First-principles data

formula  symmetry  case  functional  remark  result
gaseous BO2  -  name: boron dioxide  binary-encounter-Bethe (BEB) theory on G0W0 levels//ωB97X-D3(BJ)  this method missed its lab check  σ_max (total electron-impact ionization) 4.40 Å²
lone Nb ad-atom directly on ZrN(100), with no layer in between  -  unreacted with the surface  RPBE  the same calculation in r2SCAN+rVV10 missed its lab check  single-atom adsorption strength relative to the gas-phase atom (higher = more strongly bound) 3.42 eV
zincblende zinc sulfide  F4̄3m  H at an interstitial site, net spin 0 μB at charge +1 and 1 μB at charge 0  r2SCAN  a lower electronic state was found; one charge is never the lowest (negative U); such values missed their lab check  Franck–Condon relaxation energy in charge state +1 after a vertical transition from charge state 0 2.72 eV
tin interstitial in amorphous Ru₄₆W₂₈N₂₆  -  relaxed from the largest voids, mean over sites  r2SCAN  this method missed its lab check; a learned potential made the glass; other atoms move most in some hops; some hops don't start from their lowest state; some hops end in hardly any well; single hops understate the barrier to diffusion  activation energy of the lowest-barrier elementary jump 1.63 eV; E_sol at the TS of the minimum-barrier hop (vs. bulk Sn) 2.12 eV
the reaction AlH3I* → AlH3* + I* on Al-terminated D023-ZrAl3(110)  -  -  rev-vdW-DF2  this method puts whole depositions too far uphill  ΔE of reaction with adsorbates at infinite separation -0.34 eV
gas-phase abstraction MoH2(EtCp)2 + H → MoH2(cyclo[C(CHCH3)CHCHCHCH])(EtCp) + H2  -  -  transition-state theory with Eckart tunneling on ωB97M-V//ωB97X-D3(BJ)  not checked against measurements  log10 of the reaction efficiency k/k_coll at 100 °C in the high-pressure limit -5.8; log10 of the reaction efficiency k/k_coll at 200 °C in the high-pressure limit -5.1; log10 of the reaction efficiency k/k_coll at 300 °C in the high-pressure limit -4.6; log10 of the reaction efficiency k/k_coll at 400 °C in the high-pressure limit -4.3
lone P adatom on an octahedrally coordinated (1T) HfS₂ monolayer  -  -  transition-state theory on PBEsol  the same calculation in r2SCAN+rVV10 missed its lab check on barriers; the prefactor is assumed, and may be tenfold off; only a scale, as the barrier is under 3 kT  hop frequency per pathway in the easiest direction at 400 °C 8.7e+11 s⁻¹
carbon  Fd3̄m  substitutional Al next to substitutional Al, charge +1, spin 1/2, about Cs symmetry, nucleus: Al with 6 C at 1.86 to 2.30 Å and 1 Al at 2.19 Å, part of the defect, 1.94 Å from the atom with the most spin  HSE06  the isotropic part lacks core polarization  smallest-magnitude principal component of A(²⁷Al) -42.6 MHz; aluminum-27 A-tensor principal value ranked second by magnitude -86.1 MHz; largest-magnitude principal component of A(²⁷Al) -90.0 MHz